First-principles data

Q: What does DFT-r2SCAN give for Ba5P4 (Cmce, no. 64) (-1.5% equibiaxial strain in (001))?
A: The energy relative to the unstrained structure is 3.818 meV per atom and the average of the two in-plane principal stresses (tension taken as positive) is -1.267 GPa.

Q: What does DFT-r2SCAN give for Ca2SnSe2S (Imm2) (+2.25% biaxial strain in the (001) plane, other dimensions held)?
A: The energy relative to the unstrained structure is 10.08 meV per atom and the average of the two in-plane principal stresses (tension taken as positive) is 2.637 GPa.

Task: estimate the PET-MAD-S 1.6 (machine-learned potential) result for SrAl4S7 (C2/c) (+2% uniaxial strain along [010], other dimensions held).
Answer: energy relative to the unstrained structure 1.961 meV per atom and axial stress under uniaxial loading (tensile positive) 1.285 GPa

Task: estimate the PET-MAD-S 1.6 (machine-learned potential) result for Sr2OPo (P4/nmm, no. 129) (+4.5% shear deformation between [001] and [110]).
Answer: energy relative to the unstrained structure 2.161 meV per atom and τ 0.587 GPa

Q: What does DFT (LDA) give for nitrogen (P63/mmc, no. 194) (uniaxial [11-20] strain of +4.5%, laterally clamped)?
A: The energy relative to the unstrained structure is 0.049 meV per atom and the axial stress under uniaxial loading (tensile positive) is 0.192 GPa.

Q: What does Tersoff (force field) give for ordered Si0.5Ge0.5 (P-6m2, no. 187) (+1% equibiaxial strain in (0001))?
A: The energy relative to the unstrained structure is 2.620 meV per atom and the average of the two in-plane principal stresses (tension taken as positive) is 1.944 GPa.

Q: What does r2SCAN+rVV10 give for ScSnSbTe4 (R3m, no. 160) (uniaxial strain ∥ [0001]: -1%)?
A: The energy relative to the unstrained structure is 0.423 meV per atom and the axial stress under uniaxial loading (tensile positive) is -0.447 GPa.

Q: What does DFT-PBEsol give for CdZn4Se4Te (R3m) (+1.6% biaxial strain in the (11-20) plane, other dimensions held)?
A: The energy relative to the unstrained structure is 5.074 meV per atom and the average of the two in-plane principal stresses (tension taken as positive) is 2.012 GPa.

Task: estimate the r2SCAN+D3(BJ)-ATM result for Th2NAsO (P3m1, no. 156) (under biaxial strain of +1.5% in the (0001) plane, other dimensions fixed).
Answer: energy relative to the unstrained structure 8.396 meV per atom and average of the two in-plane principal stresses (tension taken as positive) 4.349 GPa

Task: estimate the TPSS result for Mg2AgAlSe4 (I-42m) (+1.6% biaxial strain in the (001) plane).
Answer: energy relative to the unstrained structure 1.754 meV per atom and average of the two in-plane principal stresses (tension taken as positive) 0.674 GPa

Task: estimate the DFT-PBEsol result for cadmium sulfide (R3m, no. 160) (+2.25% equibiaxial strain in (0001)).
Answer: energy relative to the unstrained structure 7.367 meV per atom and average of the two in-plane principal stresses (tension taken as positive) 2.094 GPa

Task: estimate the Stillinger-Weber (force field) result for ordered Cd0.75Zn0.25S0.125Se0.875 (P3m1, no. 156) (+3% equibiaxial strain in (0001)).
Answer: energy relative to the unstrained structure 17.39 meV per atom and average of the two in-plane principal stresses (tension taken as positive) 3.458 GPa

Task: estimate the DFT-r2SCAN result for beryllium telluride (F-43m, no. 216) (+0.5% equibiaxial strain in (111)).
Answer: energy relative to the unstrained structure 0.497 meV per atom and average of the two in-plane principal stresses (tension taken as positive) 0.712 GPa

Task: estimate the DFT-PBEsol result for zinc metagermanate (Amm2, no. 38) (uniaxial strain ∥ [010]: +3%).
Answer: energy relative to the unstrained structure 7.566 meV per atom and axial stress under uniaxial loading (tensile positive) 5.942 GPa

Q: What does Tersoff (force field) give for B3 zinc oxide (uniaxial strain ∥ [001]: +4.5%)?
A: The energy relative to the unstrained structure is 9.659 meV per atom and the axial stress under uniaxial loading (tensile positive) is 5.795 GPa.

Task: estimate the rSCAN result for TiSiC2 (R3m, no. 160) (uniaxial strain ∥ [0001]: +0.5%).
Answer: energy relative to the unstrained structure 0.296 meV per atom and axial stress under uniaxial loading (tensile positive) 1.736 GPa

Task: estimate the Tersoff (force field) result for GeSi2 (I-4m2) (-2.4% uniaxial strain along [001]).
Answer: energy relative to the unstrained structure 3.806 meV per atom and axial stress under uniaxial loading (tensile positive) -2.396 GPa

Q: What does MACE-MPA-0+D3(BJ) (machine-learned potential) give for Se2S (C2, no. 5) (+2.4% equibiaxial strain in (010))?
A: The energy relative to the unstrained structure is 3.264 meV per atom and the average of the two in-plane principal stresses (tension taken as positive) is 0.754 GPa.

Q: What does MACE-MPA-0 (machine-learned potential) give for CuO (F-43m) (+2.4% uniaxial strain along [110], other dimensions held)?
A: The energy relative to the unstrained structure is 3.436 meV per atom and the axial stress under uniaxial loading (tensile positive) is 3.920 GPa.

Q: What does r2SCAN+D3(BJ)-ATM give for Ca3N2 (P-3m1) (+2.4% biaxial strain in the (10-10) plane, other dimensions held)?
A: The energy relative to the unstrained structure is 9.214 meV per atom and the average of the two in-plane principal stresses (tension taken as positive) is 3.470 GPa.

Q: What does r2SCAN+rVV10 give for zircon-type lutetium orthovanadate (+2.4% equibiaxial strain in (001))?
A: The energy relative to the unstrained structure is 12.13 meV per atom and the average of the two in-plane principal stresses (tension taken as positive) is 6.070 GPa.

Q: What does PET-MAD-S 1.6 (machine-learned potential) give for Ba2Cu3S5 (Cmmm, no. 65) (under biaxial strain of +3% in the (001) plane, other dimensions fixed)?
A: The energy relative to the unstrained structure is 21.32 meV per atom and the average of the two in-plane principal stresses (tension taken as positive) is 4.312 GPa.

Q: What does SevenNet-l3i5 (machine-learned potential) give for ordered TiPtGe0.5Si0.5 (P-4m2, no. 115) (+1.2% equibiaxial strain in (001))?
A: The energy relative to the unstrained structure is 2.163 meV per atom and the average of the two in-plane principal stresses (tension taken as positive) is 1.644 GPa.

Q: What does DFT-PBEsol give for rhombohedral lanthanum ferrite (+2.4% equibiaxial strain in (0001)) (remark: doubtful)?
A: The energy relative to the unstrained structure is 11.30 meV per atom and the average of the two in-plane principal stresses (tension taken as positive) is 6.472 GPa.